DFT results

Task: estimate the hybrid DFT (HSE06) result for the rhodium iridium phosphide RhIrP₆ (C2/m).
Answer: theoretical bandgap 0.25 eV